First-principles data

ZnGeN2 [R3m] was studied in PBE+D3(BJ), where its formation energy equals -0.1 eV/atom.
Bi4P3Cl3 [Cm] was studied in DFT (PBE), where its calculated E_g equals 0.0 eV.
Within DFT (PBE), NaCl-type gadolinium arsenide is found to have a D(E) averaged from about 0.2 eV below to about 0.2 eV above E_F of 0.118 states/eV per atom, a spin polarization near the Fermi level of 12.78 % and a maximum local spin moment of 6.977 Bohr magnetons.
TiW2N3 [I4/mmm] was studied in DFT (PBEsol), where its D_calc equals 12.86 g cm⁻³, its ⟨d_NN⟩ equals 2.087 Å, its a-axis lattice constant equals 3.022 Å, its c lattice constant equals 12.94 Å and its ⟨d_NN⟩ (W site, 6-fold coordination) equals 2.136 Å.
Within DFT (PBEsol), Nb2Se3 [P21/m] is found to have a D(E) averaged from about 0.2 eV below to about 0.2 eV above E_F of 0.509 states/eV per atom.
Within DFT (PBE), FeCoNi2B4 [Cm] is found to have a calculated E_g of 0.0 eV.
A two-dimensional structure of PbBi2Se4 (in-plane uniaxial ε = +3%, ⊥ shortest lattice translation, other dimensions kept constant) was studied in SCAN, where its electron affinity χ equals 5.2 eV.
Within PET-OMat-S (machine-learned potential), Hg4Zn4S7Se [P3m1] is found to have a wavenumber of the lowest-lying optical phonon at the Brillouin zone centre (negative if imaginary) of 19.54 cm-1.
cubic SnTiO3 was studied in DFT-LDA, where its Poisson's ratio (Voigt–Reuss–Hill average) equals 0.293, its longitudinal acoustic velocity (polycrystalline average) equals 7.396 km s⁻¹, its polycrystalline shear wave velocity equals 3.999 km s⁻¹ and its Debye temperature from elastic constants equals 587.0 K.
Within rVV10, Mo4S3Te5 [Cm] ([010] axis strained uniaxially by -3.6%) is found to have a m_h* (harmonic average over directions) of 1.242 m_0, a strain energy of 14.08 meV/atom and a uniaxial stress σ (positive in tension) of -5.454 GPa.
L11 NiCu was studied in r2SCAN meta-GGA (remark: doubtful), where its D(E) averaged from about 0.2 eV below to about 0.2 eV above E_F equals 0.755 states/eV per atom, its spin polarization near the Fermi level equals -44.45 % and its maximum local spin moment equals 0.304 Bohr magnetons.
Within DFT (PBEsol), CuAu-ordered Ga2SbAs [P-4m2] (+1.6% (100) biaxial strain) (remark: without LO-TO splitting) is found to have a highest Γ-point phonon frequency of 238 cm-1.